DFT results

α-Ga2O3 [R-3c], B on Ga's site, charge +4, B relaxed off the site, no free-carrier scattering, 1e20 defects/cm³, averaged over directions by PBEsol (partly with r2SCAN force constants) + T-matrix and Boltzmann transport (remark: the same calculation in r2SCAN missed its lab check on dopants that give free carriers; rough, as an atom is too loosely held to be harmonic) → κ$_{lat}$ at 300 K with the defects modeled as pure mass disorder 14.8 W/(m·K)
monoclinic hafnium(IV) oxide, $\mathrm{P_{O}}$ defect, O_3c site, defect charge +1, P relaxed to an interstitial-like position next to the vacated site, n$_{def}$ = 1×10²⁰ cm⁻³, without scattering by free carriers, averaged over x, y and z by r2SCAN + T-matrix and Boltzmann transport (remark: this method missed its lab check on dopants that give free carriers; the host's anharmonic force constants fit less well than usual) → κ$_{lat}$ at 300 K with the defects modeled as pure mass disorder 12.9 W/(m·K)